Simulation summary

Within AM05, Zn₂SnO₄ (space group I-42m, #121) is found to have a V/N of 14 Å³ per atom.
Within r2SCAN+rVV10, Na₂NiZnO₄ (space group P2/m, #10) is found to have a V/N of 10 Å³ per atom.
Within hybrid DFT (HSE06), Ga₂Al₃P₅ (space group Cm, #8) is found to have a V/N of 20 Å³ per atom.
ZnZr₃Ti₂ (space group P4/mmm, #123) was studied in r2SCAN+SOC, where its V/N equals 20 Å³ per atom.
Ca₃Mg₂Cu₂P₄ (space group P-3m1, #164) was studied in DFT-PBEsol, where its V/N equals 19 Å³ per atom.
AgZn₂I₅ (space group P1, #1) (under 3 GPa pressure) was studied in DFT-PBEsol, where its V/N equals 30 Å³ per atom.
Within SCAN, VTa₂B₂ (space group P4/mbm, #127) is found to have a V/N of 11 Å³ per atom.
Within MACE-MPA-0 (machine-learned potential), Hf₂CSn (space group R3m, #160) is found to have a V/N of 18 Å³ per atom.